AgF2H [R-3m] | WC | computed minimum direct band gap: 1.462 eV
rock-salt InAs [Fm-3m], on the lattice of InP | r²SCAN+rVV10 | computed band gap: 0.0 eV [observed: unstrained InAs (zincblende, F-43m): band gap = 0.35 eV (300 K)]
CClAs [I4mm, tetragonal], 1.5 GPa | r²SCAN+D3(BJ) (remark: doubtful) | directional harmonic mean hole mass ⟨1/mh*⟩⁻¹: 0.980 m₀
BaYCu2Ga2 [P-3m1], +1.2% uniaxial strain along [1-100] | DFT (PBEsol) | volume per atom: 22 Å3/atom